| Formula | Symmetry | Theory | Computed bandgap [eV] |
|---|---|---|---|
| rhombohedral TiNb₃Ru | R3m, no. 160 | GGA-PBEsol | 0.00 |